| compound | symmetry | functional | solar absorptance αs (opaque) [%] | daylight transmittance of a 10 nm film [%] | width of the photon-energy range with hyperbolic dispersion [eV] | average interband ε₂ between 800 and 2500 nm |
|---|---|---|---|---|---|---|
| Cu2AuAsSe4 | #121 | r²SCAN | 62 | 35 | 0.00 | 19 |
| Ac2Mg6Si3 | P-62m | r²SCAN | 44 | 14 | 0.00 | 21 |
| Ba2ZnGe3 | #194 | r²SCAN | 54 | 31 | 0.00 | 13 |
| tantalum iridium telluride | #8 | r2SCAN+rVV10 | 60 | 34 | 0.00 | 9.0 |